Simulation summary

Pb4Se3Te (R-3m, rhombohedral), neutral vacancy on the selenium sublattice (V_Se) (site 1 of 2), 32-atom supercell; PBEsol; mean outward relaxation of the nearest neighbours around the defect -0.071 Å; displacement d_max of the most displaced host atom 0.140 Å
Cs3BrI2 (Cmmm, orthorhombic), neutral vacancy on the bromine sublattice (V_Br), 24-atom supercell; PBEsol; mean outward relaxation of the nearest neighbours around the defect 0.063 Å; displacement d_max of the most displaced host atom 0.101 Å
Li2TaNbO6 (R3), neutral Li vacancy (site 1 of 2), 40-atom cell; PBE; mean outward relaxation of the nearest neighbours around the defect 0.107 Å; displacement d_max of the most displaced host atom 0.134 Å
YSc2InN4 (R3m, rhombohedral), neutral vacancy on the nitrogen sublattice (V_N) (next to 3 Sc and 3 Y), 32-atom supercell; PBE; mean outward relaxation of the nearest neighbours around the defect 0.066 Å; displacement d_max of the most displaced host atom 0.082 Å